With B3LYP-D4/C-PCM, we obtain for the second saddle point on the aqueous H2SO5 oxidation pathway of the Si-Ge bond of SiH(GeH3)(OH)-GeH3, a cluster model of SiGe (3 further explicit waters, etchant at 1 mol/L, its parts already together, multistep oxidation; at this point: H transfer) a Si-Ge distance (bond to the leaving group) of 2.396 Å and a magnitude of the imaginary frequency of 106 cm-1.

With B3LYP-D4/C-PCM, we obtain for the first transition state in the aqueous oxidation of the Si-Ge bond of SiH2(OH)-GeH3 (a cluster model of SiGe) by H2O2 with HCl (3 further explicit waters, etchant at 1 mol/L, its parts already together, multistep oxidation; at this point: Si-O forms and 2 H transfers) a Si-Ge distance (bond to the leaving group) of 2.396 Å, a magnitude of the imaginary frequency of 518 cm-1, a Si-O distance (forming bond) of 2.258 Å and an angle between the forming bond and the bond to the leaving group of 88 degrees.

With B3LYP-D4/C-PCM, we obtain for transition state 3 of the Si(OH)3-Ge(SiH3)3 + OH⁻ reaction in water (Si–Ge scission pathway, cluster model of SiGe) (3 further explicit waters, etchant at 1 mol/L, associative path; at this point: H transfer) a Si-Ge distance (bond to the leaving group) of 3.920 Å and a magnitude of the imaginary frequency of 1353 cm-1.

With B3LYP-D4/C-PCM, we obtain for TS1 for H3O⁺ acid hydrolysis of the Si-Ge bond in Si(GeH3)2(OH)-GeH3, a SiGe cluster model, in water (3 further explicit waters, etchant at 1 mol/L, direct path with no adduct; at this point: Si-O forms, Si-Ge breaks and H transfer) a Si-Ge distance (bond to the leaving group) of 3.392 Å, a magnitude of the imaginary frequency of 48 cm-1, a Si-O distance (forming bond) of 1.709 Å and an angle between the forming bond and the bond to the leaving group of 173 degrees.